{"compound": "tetragonal Mn2CuGa4", "space_group": "I4/mmm, tetragonal", "method": "DFT-r2SCAN", "reflectance (450 nm) [%]": 49, "reflectance (550 nm) [%]": 51, "reflectance (633 nm) [%]": 52, "reflectance (650 nm) [%]": 52}
{"compound": "tetragonal Hf2FeAu", "space_group": "P4/mmm, tetragonal", "method": "DFT-r2SCAN", "reflectance (450 nm) [%]": 47, "reflectance (550 nm) [%]": 44, "reflectance (633 nm) [%]": 46, "reflectance (650 nm) [%]": 48}